Formula & Symmetry & System & Theory & Result \\
\hline
In2O8TaV & No. 38 & -2.4% uniaxial strain along [010] & GGA-PBEsol & longest Ta bond length in the first coordination shell 1.891 Å; avg. transverse strain εT 1.130 % \\
CsCl-type AlCo & - & - & GGA-PBEsol & volume 11.2 Å^3/atom \\